First-principles data

WS3 (tungsten trisulphide) [P4/ncc], at 3 GPa
functional: PET-OMat-S (machine-learned potential)
remark: doubtful: it relaxed to a cell whose proportions differ from the given one's by over 8%
volume: 23 Å³ per atom

HfZrSn2Se8, isolated sheet, uniaxial strain of -2.4% parallel to the shortest primitive vector
functional: HSE06 hybrid DFT
remark: doubtful: the step to a band edge, which was taken from another method's bands, may not hold here
calculated band gap: 0.0 eV

Sc3InAlN5 [Cm], +3.6% biaxial strain in the (100) plane
functional: r2SCAN meta-GGA
remark: doubtful
energy relative to the unstrained cell: 36.14 meV/atom

K5Cl4I [R-3m], at 1 GPa
functional: DFT (PBEsol)
static dielectric constant: 5